## silicon [Fd3̄m, cubic], interstitial Ti at the 90° Shockley partial, Burgers vector 1/6⟨112⟩, line along ⟨110⟩, glide plane (111), core structure: glide set, with the double-period reconstruction, one defect per 15.4 Å of line
HSE06 on r2SCAN geometries results
remark: the same calculation in r2SCAN missed its lab check
segregation energy to the dislocation for charge state +1, sign chosen so that positive means attraction: 0.42 eV